DFT results

| Formula | Symmetry | Case | Theory | Result |
|---|---|---|---|---|
| sodium manganese rhodium sulfide Na2MnRh2S6 | C2/m | - | r2SCAN meta-GGA | mean Bader basin volume (Na) 9.4 Å³; mean Bader basin volume (Mn) 9.3 Å³; mean Bader basin volume (Rh) 14.0 Å³; mean Bader basin volume (S) 25.4 Å³ |
| CaBi(BF4)F6 | P21/c | - | r2SCAN meta-GGA | hole mass (along c) 18 m_e; hole mass (along b) 20 m_e |
| Sr-Ca-Cu compound SrCaCu2 | R3m | - | r2SCAN+rVV10 | calculated band gap 0.0 eV |
| Y-Ni-Al compound Y3Ni3Al | Cmcm | - | r2SCAN meta-GGA | elastic constant (C44) 31.8 GPa; elastic constant (C55) 27.8 GPa; elastic constant (C66) 28.8 GPa |
| C3H8AgN5O2 | P21 | - | r2SCAN+rVV10 | mean electron mass 11.00 m_e |
| C7H14ClNO6 | P-1 | - | r2SCAN+rVV10 | electrons per atom (filled shells, N 2p) 3.2; band centre from the valence band top (filled shells, N 2p) -7.66 eV; electrons per atom (filled shells, Cl 3p) 5.7; band centre from the valence band top (filled shells, Cl 3p) -0.34 eV |
| Zr2Se3S3 | Pm | - | r2SCAN+rVV10 | electrons per atom (filled shells, Zr 4d) 2.8; electrons per atom (filled shells, Se 4p) 4.4; band centre from the valence band top (filled shells, Se 4p) -2.75 eV; electrons per atom (filled shells, S 3p) 4.3; band centre from the valence band top (filled shells, S 3p) -3.64 eV |
| strontium aluminum tantalum oxide Sr3Al2TaO9 | P-3m1 | - | HSE06 hybrid DFT | calculated band gap 0.0 eV |
| Mg2Si2AsP3 | C2 | - | r2SCAN meta-GGA | electron mass (along b) 0.35 m_e; electron mass (at 3° from c) 0.35 m_e; electron mass (at 3° from the normal to the bc plane) 0.39 m_e |
| RaFe2F7 | P-1 | - | HSE06 hybrid DFT | calculated band gap 1.2 eV |
| FrK2Yb(PO4)2 | P-3m1 | - | HSE06 hybrid DFT | calculated band gap 4.4 eV |
| NiSb2O4 | P42/mbc | - | r2SCAN+U | bulk over shear modulus 2.94; longitudinal sound speed 4.04 km/s; transverse sound speed 1.96 km/s; mean sound speed 2.20 km/s; Debye temperature 265 K; minimum lattice thermal conductivity 0.72 W/(m K) |
| sodium thallium protactinium telluride NaTl3Pa2Te6 | C2/m | - | HSE06 hybrid DFT | calculated least direct gap 1.43 eV |
| strontium tin silicide Sr4Sn5Si2 | P2/m | - | r2SCAN meta-GGA | states at Fermi level with spin-orbit coupling 0.43 per eV per atom |
| thallium silver manganese chloride TlAg2MnCl6 | P1 | - | r2SCAN+U+rVV10 | magnetisation 0.19 T; spin polarisation at Fermi level 57 % |
| rubidium manganese oxide Rb3Mn2O8 | R-3m | - | r2SCAN+U | calculated band gap 0.0 eV |
| vanadium cobalt boride VCoB | Cmcm | - | r2SCAN meta-GGA | magnetisation 0.70 T; spin polarisation at Fermi level -15 % |
| Sr16Ti8O31 | P-1 | - | r2SCAN+U | mean Bader charge (Sr) 1.58 e; mean Bader charge (Ti) 2.24 e; mean Bader charge (O) -1.40 e |
| Hf-Zr-Fe-Sn compound Hf3Zr3FeSn2 | P-62m | - | r2SCAN meta-GGA | mean Bader basin volume (Hf) 19.3 Å³; mean Bader basin volume (Zr) 17.3 Å³; mean Bader basin volume (Fe) 21.5 Å³; mean Bader basin volume (Sn) 29.2 Å³ |
| Mg3Au7 | C2/m | - | r2SCAN meta-GGA | nearest neighbours (Mg–Au) 2.78 Å; nearest neighbours (Au–Au) 2.87 Å |
| Nb-In-Sn compound Nb3InSn | P21/m | - | r2SCAN meta-GGA | reflectance (450 nm) 50 %; reflectance (550 nm) 53 %; reflectance (633 nm) 52 %; reflectance (650 nm) 52 % |
| MgCrP2O7 | P-1 | - | r2SCAN+U | quadrupole coupling size (Cr) 8.17 MHz; highest NQR line (Cr) 4.36 MHz |
| Mg3BN3 | P4/mmm | - | r2SCAN meta-GGA | mean Bader basin volume (Mg) 5.1 Å³; mean Bader basin volume (B) 3.0 Å³; mean Bader basin volume (N) 18.8 Å³ |
| calcium tin sulfide CaSn2S3 | P21/m | - | r2SCAN meta-GGA | energy above hull 66 meV/atom; cohesive energy 3.99 eV/atom; density 4.12 g/cm³; formation energy with spin-orbit coupling -1.072 eV/atom |
| Y-Zr-Co compound YZrCo4 | F-43m | - | r2SCAN meta-GGA | mean spins with what they induce (Co) 0.89 μB |
| barium cobalt silicide BaCoSi2 | R-3m | - | r2SCAN meta-GGA | resistivity times mean free path along worst axis 49.8 ×10⁻¹⁶ Ω m² |
| calcium titanium fluoride CaTi2F10 | C2 | - | r2SCAN meta-GGA | energy above hull 38 meV/atom; cohesive energy 5.33 eV/atom; density 2.65 g/cm³ |
| SbXeF7 | P21/c | Sb-121 Moessbauer spectrometry | r2SCAN+rVV10 | isomer shift against InSb (Sb) 9.75 mm/s; quadrupole coupling (Sb) -4.02 mm/s; field gradient Vzz (Sb) 9.16 ×10²¹ V/m²; field gradient's asymmetry (Sb) 0.14 |
| europium vanadium fluoride EuVF6 | R-3 | - | r2SCAN+U | electrons per atom (filled shells, Eu 5d) 0.8; band centre from the Fermi level (filled shells, Eu 5d) -5.39 eV; electrons per atom (filled shells, Eu 4f) 6.3; band centre from the Fermi level (filled shells, Eu 4f) -1.04 eV; electrons per atom (filled shells, V 3d) 2.8; band centre from the Fermi level (filled shells, V 3d) -3.16 eV |
| BaCaBiBr | R-3m | - | r2SCAN+rVV10 | distance to the next valence band 0.00 eV |
| barium strontium lead iodide BaSrPb2I8 | P2/m | - | r2SCAN+rVV10 | calculated band gap 3.0 eV |
| sodium thallium iodide NaTlI2 | R-3m | - | r2SCAN+rVV10 shifted to the HSE06 gap | refractive index at 589 nm (across c) 2.21; refractive index at 589 nm (along c) 2.30 |